Computed values

1. Si5Ge6C in P3m1, no. 156: HSE06 hybrid DFT theoretical bandgap 0.00 eV
2. MgSnO2 in Imma: GW (G₀W₀@HSE06) theoretical bandgap 3.18 eV